DFT results

r²SCAN gives NiPd$_6$Al (Cmmm, No. 65) a net spin moment of 0.00 μB/atom.
r2SCAN+U+rVV10 gives C$_2$H$_6$FeO$_6$ (P2$_1$/c, No. 14) a net spin moment of 0.00 μB/atom.
r2SCAN+U gives ZnNiMoO(PO$_4$)$_2$ (Pnma, No. 62) a net spin moment of 0.00 μB/atom.
r2SCAN+U predicts that BaCu(CO3)2 (P-1) has a net spin moment of 0.00 μB/atom.
r2SCAN+rVV10 predicts that La$_3$FeBi (P6$_3$/mmc, No. 194) has a net spin moment of 0.00 μB/atom.
r2SCAN+U+rVV10 gives RbMnBr$_2$F (P4/mmm, No. 123) a net spin moment of 0.00 μB/atom.
r2SCAN+U predicts that K$_2$Cu$_2$IrO$_6$ (R$\bar{3}$m, No. 166) has a net spin moment of 0.00 μB/atom.
r²SCAN predicts that EuMg$_2$As$_2$ (P$\bar{3}$m1, No. 164) has a net spin moment of 1.40 μB/atom.